DFT results

According to LDA, BaAcScZrO6 (space group C2/m) has a shear modulus of 86 GPa and a Young's modulus of 222 GPa.
At the HSE06 level, ZnGa4P4S (space group R3m, #160) shows a complexity factor of the electrons in HSE06 of 9.1, an electron mass in HSE06, in the lightest direction of 0.31 mₑ, an electron mass in HSE06, in the heaviest direction of 0.79 mₑ, a least vertical distance from the electrons' band to the next, near its edge, in HSE06 of 0.10 eV, an assured complexity factor of the electrons in HSE06 of 6.2 and an assured density-of-states mass of the electrons in HSE06 of 1.04 mₑ.
At the HSE06 level, Cs4Hg3Zn3Ge2Se12 (space group C2/c, #15) shows a computed band gap of 1.89 eV.
At the r²SCAN level, MgPtBe4 (space group F-43m) shows an energy of formation of -0.50 eV/atom.